Computed values

Within MEAM (force field), FeMnNi6 (P4/mmm) is found to have a lowest zone-centre optic mode frequency (negative when imaginary) of 142.6 cm⁻¹.
SrCu2O4 (I41/a) was studied in SevenNet-0 (machine-learned potential), where its lowest zone-centre optic mode frequency (negative when imaginary) equals 108.7 cm⁻¹.
Within SevenNet-l3i5 (machine-learned potential), FeNi2Co9N3 (P-3m1) is found to have a lowest zone-centre optic mode frequency (negative when imaginary) of -112.3 cm⁻¹.
Within PBEsol, Li2Pd3Sr (P6/mmm) is found to have a lowest zone-centre optic mode frequency (negative when imaginary) of 57.43 cm⁻¹, an optical reflectance for 589 nm light of 54.27 %, a refractive index at 589 nm of 2.444, an imaginary part of the refractive index at 589 nm of 3.084, a refractive index at 193 nm of 0.711 and an imaginary part of the refractive index at 193 nm of 1.480.
Within PET-OMat-S (machine-learned potential), Bi4La5Sb (Immm) is found to have a lowest zone-centre optic mode frequency (negative when imaginary) of 35.32 cm⁻¹.
Within r2SCAN, Co2NiSn (P4/mmm) (remark: doubtful: it relaxed to a cell whose proportions differ from the given one's by over 8%) is found to have a lowest zone-centre optic mode frequency (negative when imaginary) of 128.9 cm⁻¹.
Fe5MnPd2 (I4/mmm) was studied in PET-OMat-S (machine-learned potential), where its lowest zone-centre optic mode frequency (negative when imaginary) equals 61.84 cm⁻¹.
Within MACE-MPA-0 (machine-learned potential), BaSrHg2P2 (P-3m1) is found to have a lowest zone-centre optic mode frequency (negative when imaginary) of 20.25 cm⁻¹.
Bi2CdS4 (R-3m) was studied in LDA, where its lowest zone-centre optic mode frequency (negative when imaginary) equals 42.69 cm⁻¹.
C2H8CdI2N4O2 (P21/c) was studied in rVV10, where its lowest zone-centre optic mode frequency (negative when imaginary) equals 22.36 cm⁻¹.
A nanosheet of MoS3SeW (εyy = +2%, other strain components zero, y in-plane and ⊥ shortest lattice vector) was studied in PBEsol, where its lowest zone-centre optic mode frequency (negative when imaginary) equals 122.1 cm⁻¹.
Ag2AuSb4 (C2/m) was studied in PBEsol, where its lowest zone-centre optic mode frequency (negative when imaginary) equals 24.30 cm⁻¹.
Cu7Pb (Fm-3m) was studied in GFN1-xTB (tight binding), where its lowest zone-centre optic mode frequency (negative when imaginary) equals 31.88 cm⁻¹.
Pt4CuAl3 (P2/m) was studied in PBEsol, where its lowest zone-centre optic mode frequency (negative when imaginary) equals -46.13 cm⁻¹.
B2CoFe2 (P4/mbm) was studied in PBEsol, where its lowest zone-centre optic mode frequency (negative when imaginary) equals 140.1 cm⁻¹.
Within PET-MAD-S 1.6 (machine-learned potential), In3Ir2RhZr3 (P-62m) is found to have a lowest zone-centre optic mode frequency (negative when imaginary) of 89.05 cm⁻¹.
Within PET-OMAD-S (machine-learned potential), AuBi3In3 (I4mm) (remark: doubtful: it relaxed to a cell whose proportions differ from the given one's by over 8%) is found to have a lowest zone-centre optic mode frequency (negative when imaginary) of -28.31 cm⁻¹.
Within SevenNet-l3i5+D3(BJ) (machine-learned potential), Bi2Li2O2SSe (P4mm) is found to have a lowest zone-centre optic mode frequency (negative when imaginary) of 51.64 cm⁻¹.
Within SevenNet-l3i5 (machine-learned potential), As2BIn2Sb (Imm2) is found to have a lowest zone-centre optic mode frequency (negative when imaginary) of 34.35 cm⁻¹.
Within PET-MAD-S 1.6+D3(BJ) (machine-learned potential), CdHg2MgTe4 (I-42m) is found to have a lowest zone-centre optic mode frequency (negative when imaginary) of 22.60 cm⁻¹.
Al7CoMoRu2 (Cm) was studied in PBEsol, where its lowest zone-centre optic mode frequency (negative when imaginary) equals 81.01 cm⁻¹.
Within SevenNet-l3i5 (machine-learned potential), Ag2Cu7 (P-31m) is found to have a lowest zone-centre optic mode frequency (negative when imaginary) of 63.13 cm⁻¹.
Within MACE-MPA-0 (machine-learned potential), Ba3InO (Pm-3m) is found to have a lowest zone-centre optic mode frequency (negative when imaginary) of 44.17 cm⁻¹.
Cd3HgZn4S8 (R3m) was studied in PET-OMat-S (machine-learned potential), where its lowest zone-centre optic mode frequency (negative when imaginary) equals 21.24 cm⁻¹.